rhombohedral Na2TaNbO6 [R3, no. 146] by BLYP (remark: doubtful: it includes the strain energy of another functional's geometry) -> E_form -2.68 eV per atom